Simulation summary

crystal, symmetry, case, theory, calculated signed gap of the bands employed (below zero for overlapping bands) [eV]
Ca26MgO27, Fm-3m, "temperature: 300, doping: 20", r2SCAN's bands with HSE06's correction to the gap (without spin-orbit coupling), 5.37